DFT (PBE) run on fcc Ni, neutral O interstitial, 27-atom simulation cell finished: maximum host-atom displacement = 0.132 Å
DFT (PBEsol) run on ordered Cd0.5Hg0.5S0.5Te0.5 in R3m, neutral Cd interstitial, 28-atom simulation cell finished: maximum host-atom displacement = 1.625 Å
DFT (PBEsol) run on NbTaO5 in Pmc2_1, neutral O interstitial, 28-atom simulation cell finished: maximum host-atom displacement = 0.493 Å
DFT (r2SCAN) run on Ti2AlN in P63/mmc, neutral O interstitial, 32-atom cell finished: maximum host-atom displacement = 0.130 Å
DFT (PBEsol) run on CsO2 in I4/mmm, neutral O interstitial, 24-atom supercell at -2% (001) epitaxial strain finished: maximum host-atom displacement = 0.537 Å
PBE+D3(BJ) run on CdI2-type PtSe2, neutral Pt interstitial, 27-atom supercell at -2% (0001) epitaxial strain finished: maximum host-atom displacement = 0.261 Å
DFT (r2SCAN) run on Al6YLa in P-6m2, neutral Al interstitial, 48-atom simulation cell finished: maximum host-atom displacement = 0.401 Å
DFT (PBEsol) run on MgGeN2 in P3m1, neutral Li interstitial, (0001) biaxial strain ε = -2.25% (indexed on the ordered crystal's axes), 36 atoms per cell finished: maximum host-atom displacement = 0.202 Å
DFT (PBE) run on Pu2C3-type La2C3, neutral C interstitial, 40-atom simulation cell finished: maximum host-atom displacement = 0.394 Å
DFT (LDA) run on body-centered tetragonal C, neutral F interstitial, 32-atom simulation cell finished: maximum host-atom displacement = 0.461 Å
PBE+D3(BJ) run on Pt2Se3Te in P-3m1, neutral Se interstitial, 36-atom cell finished: maximum host-atom displacement = 0.689 Å
DFT (PBE) run on Zr4C3N in R-3m, neutral O interstitial, 32-atom simulation cell finished: maximum host-atom displacement = 0.167 Å
PBE+D3(BJ) run on SnSSe in P3m1, neutral H interstitial, 36-atom cell finished: maximum host-atom displacement = 0.385 Å
DFT (LDA) run on TiN in I4/mmm, neutral N interstitial, 32-atom supercell at -4.5% (001) epitaxial strain finished: maximum host-atom displacement = 0.623 Å
DFT (PBEsol) run on GeSi2N4 in Imma, neutral F interstitial, 28-atom cell finished: maximum host-atom displacement = 0.107 Å
DFT (PBE) run on YSi2TaO8 in I-4m2, neutral H interstitial, 36-atom simulation cell finished: maximum host-atom displacement = 0.517 Å
DFT (PBE) run on ZrTi2N3 in P-3m1, neutral H interstitial, 24-atom cell finished: maximum host-atom displacement = 0.103 Å
DFT (PBEsol) run on ordered Ga0.25Al0.75Sb0.5As0.5 in Amm2, neutral Sb interstitial, 32-atom simulation cell finished: maximum host-atom displacement = 2.010 Å
DFT (PBE) run on spinel In2CdO4 in Fd-3m, neutral In interstitial, 28-atom simulation cell finished: maximum host-atom displacement = 1.567 Å
DFT (PBEsol) run on half-Heusler YNiBi in F-43m, neutral Bi interstitial, 24-atom cell finished: maximum host-atom displacement = 0.223 Å
DFT (PBEsol) run on phenacite-type Ge3N4, neutral F interstitial, 28-atom simulation cell finished: maximum host-atom displacement = 0.348 Å
DFT (PBE) run on Zr5CuSn3 in P63/mcm, neutral Cu interstitial, 36-atom cell finished: maximum host-atom displacement = 1.073 Å
DFT (PBE) run on CdSiN2 in R3m, neutral Si interstitial, 28-atom cell finished: maximum host-atom displacement = 0.937 Å
DFT (PBEsol) run on ordered CdS0.5Se0.5 in R3m, neutral S interstitial, 28-atom simulation cell finished: maximum host-atom displacement = 1.166 Å
DFT (PBE) run on Si6Ge5Sn in P3m1, neutral Sn interstitial, 36-atom simulation cell finished: maximum host-atom displacement = 2.341 Å
DFT (r2SCAN) run on rocksalt LaSb, neutral Sb interstitial, 32-atom simulation cell finished: maximum host-atom displacement = 0.273 Å
DFT (r2SCAN) run on C15 Zn2Hf in Fd-3m, neutral B interstitial, 24-atom simulation cell finished: maximum host-atom displacement = 0.526 Å
DFT (PBE) run on zincblende GeC in F-43m, neutral Li interstitial, 54-atom simulation cell finished: maximum host-atom displacement = 0.080 Å
DFT (PBEsol) run on Ga3AlN3As in P3m1, neutral N interstitial, 48-atom cell finished: maximum host-atom displacement = 1.119 Å
DFT (r2SCAN) run on ordered GaAs0.25P0.25Sb0.5 in Pm, neutral P interstitial, 32-atom simulation cell finished: maximum host-atom displacement = 1.435 Å
DFT (r2SCAN) run on GaAl5Sb6 in P3m1, neutral Li interstitial, 36-atom cell finished: maximum host-atom displacement = 0.114 Å
PBE+D3(BJ) run on HfSSe in P3m1, neutral Se interstitial, 27-atom supercell at +1.5% (0001) epitaxial strain finished: maximum host-atom displacement = 1.181 Å